optB88-vdW//r2SCAN+rVV10 run on amorphous Si₃N₄ with 4.3 NH₂ and 4.3 NH per 100 Å² of surface, tetrakis(dimethylamido)hafnium adsorbed on a full inhibitor layer of trichloro(propyl)silane (bound by Si(nPr)Cl3 + H* → SiC3H7Cl2* + HCl; 2.6 per nm²), less one molecule per cell,, in-plane cell area 1.16 nm² (remark: not checked against measurements; a better pose may have been missed; one patch of a glass that a learned potential made; the slab has a lower form) finished: energy change on adsorption of the intact molecule (negative if bound) = -0.87 eV
r2SCAN+rVV10 run on bare Ru(0001) surface, bis(ethylcyclopentadienyl)ruthenium adsorbed on a full inhibitor layer of benzenethiol (bound by PhSH → C6H5* + S* + ½ H2; 1.9 per nm²), in-plane cell area 1.57 nm² (remark: not checked against measurements) finished: energy change on adsorption of the intact molecule (negative if bound) = -0.91 eV
optB88-vdW//r2SCAN+rVV10 run on amorphous SiO2 with 4.1 OH per nm², tetrakis(dimethylamido)molybdenum adsorbed on a full inhibitor layer of acetic acid (bound by AcOH + OH* → C2H3O2* + H2O; 3.4 per nm²), 1.45 nm² cell (remark: not checked against measurements; one patch of a glass that a learned potential made; the slab has a lower form) finished: energy change on adsorption of the intact molecule (negative if bound) = -1.01 eV
optB88-vdW//r2SCAN+rVV10 run on bare W(110) surface, tetraisopropoxohafnium adsorbed on a full inhibitor layer of acetic acid (bound by AcOH → C2H3O2* + ½ H2; 7.4 per nm²), in-plane cell area 1.48 nm² (remark: not checked against measurements) finished: energy change on adsorption of the intact molecule (negative if bound) = -1.16 eV
HSE06-D3(BJ)//r2SCAN+rVV10 run on OH-terminated amorphous Al₂O₃ (7.2 OH nm⁻²), MoO2Cl2 adsorbed on a full inhibitor layer of butylamine (bound by BuNH2 + OH* → C4H10N* + H2O; 3.6 per nm²), less one molecule per cell,, in-plane cell area 1.11 nm² (remark: not checked against measurements; one patch of a glass that a learned potential made; the slab has a lower form) finished: energy change on adsorption of the intact molecule (negative if bound) = -1.33 eV
rev-vdW-DF2//r2SCAN+rVV10 run on amorphous HfO2 with 6.7 OH per nm², (cyclopentadienyl)tris(dimethylamido)hafnium adsorbed, 1.19 nm² cell (remark: not checked against measurements; includes a rearrangement of the surface; one patch of a glass that a learned potential made) finished: energy change on adsorption of the intact molecule (negative if bound) = -1.42 eV